## tetragonal intermetallic In2GaBi3 (I-4m2, no. 119)
PBEsol+D3(BJ) results
N(E) within ~0.2 eV of EF: 0.123 states/eV per atom

## tetragonal titanium niobium molybdenum silicide TiNbMoSi (P4mm, no. 99)
r2SCAN+rVV10 results
N(E) within ~0.2 eV of EF: 0.748 states/eV per atom
mean Fermi speed: 3.300 10⁵ m/s

## cubic intermetallic Mg4LaY (F-43m, no. 216), ε_biax = -4.5% in the (110) plane
r2SCAN+rVV10 results
N(E) within ~0.2 eV of EF: 0.858 states/eV per atom

## orthorhombic vanadium palladium silicide V2PdSi2 (Immm, no. 71), at the lattice parameters of Ti2PdSi2
r2SCAN meta-GGA results
N(E) within ~0.2 eV of EF: 0.600 states/eV per atom

## rhombohedral ordered HgSi0.25Ge0.75 (R3m, no. 160), at the lattice parameters of Sn4SiGe3
HSE06 hybrid DFT results
N(E) within ~0.2 eV of EF: 0.287 states/eV per atom

## orthorhombic CoTeI (Pmmn, no. 59)
OFR2 results
N(E) within ~0.2 eV of EF: 0.406 states/eV per atom

## hexagonal GaTi4C2P (P-6m2, no. 187)
r2SCAN+SOC results
N(E) within ~0.2 eV of EF: 0.473 states/eV per atom

## TiNbAlC (P63mc)
DFT (PBEsol) results
N(E) within ~0.2 eV of EF: 0.341 states/eV per atom
G_VRH: 121.1 GPa
Young's modulus (Voigt–Reuss–Hill average): 293.1 GPa
ΔE (vs. P-6m2 phase): 0.97 meV atom⁻¹
Hill-averaged Poisson ratio: 0.210
polycrystalline P-wave velocity: 7.846 km s⁻¹

## L12 Ni3Au
r2SCAN meta-GGA results
N(E) within ~0.2 eV of EF: 1.380 states/eV per atom
mean Fermi speed: 2.569 10⁵ m/s
spin polarization around the Fermi energy: -78.73 %
largest local spin magnetic moment μ_spin: 0.713 μB

## orthorhombic Al5PN2Sb2 (Imm2, no. 44)
r2SCAN meta-GGA results
N(E) within ~0.2 eV of EF: 0.273 states/eV per atom

## orthorhombic intermetallic NbMoRuPt (Ama2, no. 40)
r2SCAN+SOC results
N(E) within ~0.2 eV of EF: 0.889 states/eV per atom

## hexagonal titanium gallium boride TiGaB (P-6m2, no. 187), ε_biax = +0.5% in the (0001) plane
HSE06 hybrid DFT results
N(E) within ~0.2 eV of EF: 0.107 states/eV per atom
energy relative to the unstrained structure: 0.929 meV atom⁻¹
mean biaxial stress (tension positive): 2.350 GPa

## cubic intermetallic CuAgZnIn (F-43m, no. 216)
HSE12 results
N(E) within ~0.2 eV of EF: 0.149 states/eV per atom

## rhombohedral niobium indium carbide Nb2InC (R-3m, no. 166)
DFT (PBEsol) results
N(E) within ~0.2 eV of EF: 0.465 states/eV per atom
mean Fermi speed: 4.544 10⁵ m/s
orientationally averaged unscreened plasma frequency: 4.451 eV
basal-plane Drude plasma energy ħω_p: 4.426 eV
c-axis Drude plasma frequency: 4.501 eV
ρ × λ (directional average): 13.44 10⁻¹⁶ Ω m²

## trigonal Ti3S2Se4 (P-3m1, no. 164)
r2SCAN+rVV10 results
N(E) within ~0.2 eV of EF: 0.236 states/eV per atom

## Ba2Ga (I4/mmm)
DFT (PBEsol) results
N(E) within ~0.2 eV of EF: 0.718 states/eV per atom
mean Fermi speed: 4.861 10⁵ m/s
G_VRH: 11.60 GPa
Young's modulus (Voigt–Reuss–Hill average): 28.15 GPa
single-crystal elastic constant C11: 39.52 GPa
single-crystal elastic constant C12: 13.95 GPa